Simulation summary

Task: estimate the hybrid DFT (HSE06) result for a 2D form of Sb8Se6TeS5.
Answer: IP 5.3 eV

Task: estimate the PBE+D3 result for a (11-20) slab of InGa2SbAs2 (P3m1, trigonal) (10.7 Å film).
Answer: IP 4.8 eV

Q: What does WC give for a (010) slab of TiSiO4 (titanium orthosilicate) (Pmc21, orthorhombic) (15.3 Å film)?
A: The IP is 6.5 eV.

Q: What does DFT (PBE) give for a (11-20) slab of SnSi2Ge3 (P3m1, trigonal) (8.1 Å film, hydrogen-capped)?
A: The IP is 4.4 eV.